Computed values

At the r2SCAN+rVV10 level, a ferroelectric Pca2_1 HfO2(001) film sandwiched between Ti-terminated TiN(111) electrodes under short-circuit conditions (8 cation planes thick, rock-salt TiN strained to fit the film, abrupt single-domain model, polarization counted from cubic fluorite, with 1/2 O added and 1/2 H added for each outermost cation at its top interface, polarized away from the top interface) (remark: not checked against measurements) shows an electron barrier shift ΔΦe at the upper interface (nonstoichiometric minus stoichiometric) of -0.04 eV.